compound, symmetry, system, method, remark, result
c-indium(III) oxide, -, "nitrogen-nitrogen pair (N_O–N_O), lowest-energy structure taken separately for each charge", HSE06, the supercell may bias an open shell's anisotropy; not checked against measurements, "minimum dE_f/dε over defect orientations for biaxial tensile strain in the (001) plane, q = +3, EF at the VBM -191 meV/%; max. slope of formation energy vs. (001) biaxial tensile strain across orientational variants of the defect, q = +3, EF = VBM -103 meV/%; dE_f/dε for uniaxial stress ∥ [110] (ε > 0 in tension, q = +3, EF = E_VBM, min. over orientations) -69 meV/%; max ∂E_form/∂ε for [110] uniaxial stress, tension positive, maximum taken over orientations, charge state q = +3, εF = VBM -1 meV/%"
amorphous In-Zn oxide (In:Zn = 1:3), -, "Zn atom (bonded to 4 O and 1 H; to 5 O without the defect; 1.92 Å from the defect) at interstitial H (charge -1; as H on metal; nearest metals Zn at 1.6 Å, Zn at 1.9 Å, In at 2.7 Å, Zn at 2.9 Å and Zn at 2.9 Å)", r2SCAN, such values missed their lab check; a learned potential made the glass; usually not the lowest form at this charge; includes a lasting rearrangement of the glass, ⁶⁷Zn C_Q 17.4 MHz; EFG tensor asymmetry 0.85
rhombohedrally stacked 3L-GaS in the AbbA BccB CaaC configuration, -, "stacking listed bottom to top, anions in uppercase", r²SCAN+rVV10, not checked against measurements, atom-averaged electrostatic potential of layer 2 minus that of layer 1 (counting from the bottom) -4.6 mV; net electron transfer from layer 1 to the overlying layer 2 0.49 ×10¹² cm⁻²; atom-averaged electrostatic potential of layer 3 minus that of layer 2 (counting from the bottom) -15.9 mV; net electron transfer from layer 2 to the overlying layer 3 0.54 ×10¹² cm⁻²
gaseous GaI3, -, name: gallium triiodide, binary-encounter-Bethe (BEB) theory on Hartree-Fock orbitals with an ωB97M-V threshold, not checked against measurements, total electron ionization cross section at 70 eV 17.4 Å²; total electron ionization cross section at 100 eV 16.0 Å²; total electron ionization cross section at 200 eV 11.8 Å²; total electron ionization cross section at 500 eV 6.67 Å²; total electron ionization cross section at 1000 eV 4.03 Å²
W(110) (clean surface), -, "ordered monolayer of the amine C10H6F17N (R-NH2 → RNH2*, R = 1H,1H,2H,2H-perfluorodecyl), 2.36 molecules/nm², 1 per cell", r²SCAN+rVV10 on rev-vdW-DF2 geometries, not checked against measurements, energy of reaction per attached molecule starting from the unfunctionalised substrate and the gas (negative if downhill) -2.20 eV; bare-substrate work function 5.01 eV
zinc-blende GaAs, F-43m, "Br on As's site, charge +2", r2SCAN, -, Br displacement from the ideal lattice site 0.00 Å
Lu-substituted wurtzite AlN (8.33% cation-site substitution), -, "(0001) growth plane, -2% biaxial strain, disorder represented by a single quasi-random Al44Lu4N48 supercell", r²SCAN+rVV10, -, mass density 4.208 g cm⁻³; effective polar phonon wavenumber perpendicular to c 680 cm⁻¹; effective frequency of polar phonons polarized along c 613 cm⁻¹
the aqueous equilibrium [Ni(OH)(H2O)5]⁺ ⇌ [Ni(OH)2(H2O)4] + H⁺, -, -, LC-ωPBE-D3(BJ)/SMD//B3LYP-D4 with no outer waters and a literature proton hydration energy, the same calculation in ωB97M-V/SMD missed its lab check; the method's mean absolute error on like measurements is 4.1 log units, ionisation constant pKa at 25 °C 16.1
zinc-blende indium(III) phosphide, -, bismuth replacing indium (Bi_In), r²SCAN+rVV10 with HSE06 band edges, "spin-orbit coupling matters here, and is left out; a charge may not be stable", (+1/+2) level relative to the valence band maximum 0.19 eV; (+1/+2) level's depth below the conduction band minimum 1.22 eV
gas-phase oxidative-addition pathway from Rh(CH2CHCH2)(CO)2 + SiH2Cl2 to Rh(CH2CHCH2)(SiH2Cl)Cl(CO)2, -, -, PBE0-D3(BJ)//ωB97X-D3(BJ), the same calculation in ωB97M-V missed its lab check on activation energies, activation enthalpy at 298 K relative to the separated reactants on the singlet surface 63.5 kJ mol⁻¹
"H atom transfer from adsorbed SiH2 to the Si-terminated Mo5Si3(110) surface, leaving SiH*", -, -, optB88-vdW//rev-vdW-DF2, not checked against measurements, ΔrE for separately adsorbed species -0.24 eV
gas-phase dissociation WO2(OH)(OtBu) → WO2(OtBu) + OH, -, -, ωB97M-V//ωB97X-D3(BJ), not checked against measurements, "bond strength (BDE, 0 K) 5.06 eV"
baddeleyite-type hafnia, -, "phosphorus replacing hafnium (P_Hf), μ_tot(q = 0) = 1 μB, μ_tot(q = -1) = 0 μB", r2SCAN, "one charge is never the lowest (negative U); the host also self-traps holes; such barriers missed their lab check, and real ones can be far lower", "classical hole trapping barrier from configuration-coordinate potential energy curves, defect charge -1 before capture 0.24 eV; Marcus hole-capture barrier, q = -1 0.13 eV"
a-SiO2 with 4.1 surface OH sites per nm², -, "band of the bend of OH bonded to Si (mixed with the Si-O stretch of OH bonded to Si; motion of the slab's own bonds; the higher in wavenumber of 2 such; one mode per cell) at the reacting site before the step O-H* + SiCl4 → O-SiCl3* + HCl, in-plane cell area of 1.5 nm²", r²SCAN+rVV10, "one small patch, and a learned potential made the glass; less sure, as it couples to atoms that were held", participation of the named motion in the band 61 %
unsupported 5-cation-layer slab model of the rutile (P42/mnm) SnO2 (001) surface, -, pristine surface, r²SCAN+rVV10, not checked against measurements, average nearest-neighbour bond length in cation plane 1 counted inwards from the surface (mean of upper and lower faces) 1.978 Å; average nearest-neighbour bond length in cation plane 2 counted inwards from the surface (mean of upper and lower faces) 2.089 Å; average nearest-neighbour bond length in cation plane 3 counted inwards from the surface (mean of upper and lower faces) 2.058 Å
gas-phase reaction In(NMe2)2(OH) → In(NMe2)2 + OH, -, -, CCSD(T)//PBE0-D3(BJ), not checked against measurements; the program warned about an electronic state, "bond dissociation enthalpy, ΔH_298 359.5 kJ mol⁻¹"
single Au atom on freestanding monolayer 1H-TaS2 with an O_S substitutional defect in the upper face, -, -, RPBE on rev-vdW-DF2 geometries, the same calculation in r2SCAN+rVV10 missed its lab check, "binding strength at the deepest site, measured from the isolated atom (positive if bound) 1.00 eV; transition-state energy relative to the isolated atom, for passage through the sheet 1.97 eV; energy relative to an adatom on the pristine sheet at its deepest site -0.07 eV; energy of the penetration transition state referenced to the adatom on the pristine sheet 2.90 eV"
reaction Ru(dmbd)(CO)2* → Ru(CO)2* + dmbd* on Ru/Si-terminated CsCl-type RuSi(110), -, "dmbd: 2,3-dimethylbutadiene", rev-vdW-DF2, the saddle has no imaginary mode on a rigid slab, length of the breaking Ru-C bond in the transition state 2.27 Å; transition-state net Bader charge of the adsorbate -0.85 e; ΔZPE‡ (forward) -0.07 eV
gaseous SiMe(SiH3)⁺, -, "doublet, cation of: methyl(silyl)silicon", ωB97X-D3(BJ), -, zero-point energy 1.642 eV
"reaction [MgCl(OH)(H2O)4] (octahedral, singlet) → [MgCl(OH)(H2O)3] (trigonal bipyramidal, singlet) in water", -, reaction balanced with liquid water, PBE0-D3(BJ)/SMD//B3LYP-D4 with no outer waters, not checked against measurements, ΔG° at 25 °C 1.8 kJ mol⁻¹
monoclinic gallium(III) oxide, -, "copper replacing gallium (Cu_Ga), charge +1, spin 3/2, on the Ga site with 6 O at a mean 2.00 Å, about Cs symmetry, nucleus: O with 3 Ga at 1.89 to 2.04 Å, 3.24 Å from the atom with the most spin", HSE06, -, ¹⁷O principal hyperfine coupling constant (smallest in magnitude) -1.69 MHz; ¹⁷O A-tensor eigenvalue of intermediate magnitude -1.85 MHz; ¹⁷O principal hyperfine coupling constant (largest in magnitude) -60.1 MHz; core-polarization contribution to the ¹⁷O isotropic hyperfine coupling constant 16.6 MHz
one Sb atom on free-standing monolayer 1T-SnS2 with one S vacancy in the upper face, -, at the transition state for passing through, r²SCAN+rVV10, -, atom height above the monolayer mid-plane 0.92 Å; QTAIM charge of Sb 0.15 e; Hirshfeld magnetic moment of Sb 0.14 Bohr magnetons; N↑ − N↓ 1 Bohr magnetons; closest Sb–S distance 2.52 Å; closest Sb–Sn distance 2.79 Å
Ca3Ti2O7 in the Ruddlesden-Popper structure, -, "(001) film at 0% biaxial strain, space group Cmc21, the ideal Ruddlesden-Popper cell's axes a ≤ b", PBEsol, the same calculation in PBEsol on the r2SCAN+rVV10 structure missed its lab check, "ε∞,aa 5.48; high-frequency dielectric constant along b 5.48; optical dielectric constant along the c axis 5.23"
electron ionization of gaseous WCl4(OH) with neutral loss of WCl4 to leave OH⁺ and 2 free electrons, -, -, r²SCAN-D4//ωB97X-D3(BJ), not checked against measurements, reaction threshold energy from thermochemistry at 0 K 16.60 eV
the gas-phase dissociative electron attachment e⁻ + Si(CF3)Cl2 → Si(CF3)Cl + Cl⁻, -, -, r²SCAN-D4//ωB97X-D3(BJ), not checked against measurements, reaction threshold energy from thermochemistry at 0 K 0.00 eV
the reaction H2O* + Cl* → HCl* + OH* on Si-terminated Mo3Si(110), -, -, harmonic transition-state theory on rev-vdW-DF2, this method missed its lab check on barriers, "log10(kf/s⁻¹) at 200 °C, per site at unit coverages 7.9; log10(kf/s⁻¹) at 300 °C, per site at unit coverages 8.9; log10(kf/s⁻¹) at 400 °C, per site at unit coverages 9.7; log10 kb (s⁻¹ per site, unit coverages) at 300 °C 12.0"
c-[CH(SiI)CHCHCHCH] adsorbed on MnP-structured RhSi(011) with Si termination (axis order b < a < c), -, -, rev-vdW-DF2, -, "net atoms-in-molecules (AIM) charge of the adsorbate -0.73 e; ΔWF on adsorption, 1.58 nm² per adsorbate -0.44 eV; upper end of the adsorbate's harmonic vibrational spectrum 3106 cm⁻¹"
"the aqueous conversion of [Cu(C2H3O2)2(H2O)3] (square pyramidal, doublet, ligand bound by 2 carboxyl O) to [Cu(C2H3O2)2(H2O)4] (octahedral, doublet, ligand bound by 2 carboxyl O)", -, "balanced by liquid water; ligand, in any protonation state: acetate", PBE0-D3(BJ)/SMD//B3LYP-D4 with no outer waters, not checked against measurements, ΔG° at 25 °C 13.6 kJ mol⁻¹
rutile cell of 16 TiO2 formula units with 2 Ti replaced with Al and 1 O atom removed, -, "most stable configuration found, (100)-oriented film, +2% in-plane biaxial strain, P1 symmetry", r²SCAN+rVV10, not checked against measurements; the rutile cell can't hold a distortion that may lower it, VBM O fraction 0.98; Ti character of the CBM 0.95
"bare NiSi (010) substrate (Pnma axes, b < a, c)", -, "S atom (in CH3S; bonded to C, and to 2 Si of the surface) of reacted MeSH (split into CH3S (on Si) and H (on Si)), adsorption density 0.89 nm⁻²", RPBE ΔSCF on r²SCAN+rVV10 geometries, "its lab check passed, but had no case like this; the thin slab distorts; the surface is metastable, as it has a lower form; other products may be lower", S 2p3/2 core-level binding energy relative to EF (calibrated against one experimental peak) 162.86 eV
rhodium aluminide, No. 221, "unsupported (100) film with a thickness of 1.94 nm, made, conduction along [010] at 300 K, 13 layers of atoms, each face ending in aluminum", RPBE on rescaled r²SCAN geometries, not checked against measurements, width-normalized ballistic conductance at ΔEF = -0.2 eV 12.8 G₀/nm; width-normalized ballistic conductance at ΔEF = -0.1 eV 14.0 G₀/nm; width-normalized ballistic conductance at ΔEF = +0.1 eV 17.0 G₀/nm; width-normalized ballistic conductance at ΔEF = +0.2 eV 18.3 G₀/nm
V_O near the a-HfO2/a-InGaZnO4 interface, -, "1.5 Å into the amorphous HfO2 from interface 2, total charge +2, reaction: among the atoms of H in the O vacancy + H on a nearby anion, a step that breaks Hf-O, Hf-O, Hf-O and O-H and forms Hf-O, Hf-O and O-H", r2SCAN, "one path at one site in one model; a more direct path may be much lower; only H's modes are counted, with one too many at the saddle; not checked against measurements", "zero-point energy contribution to the forward reaction barrier for hydrogen (¹H) -0.074 eV; zero-point vibrational energy (ZPVE) correction to the forward barrier height, deuterium case -0.053 eV; zero-point energy correction to the reverse barrier for hydrogen -0.072 eV; ZPE correction to the reverse activation energy (D) -0.051 eV; ΔZPE of reaction for H -0.002 eV; zero-point energy correction to the reaction energy, with deuterium -0.002 eV"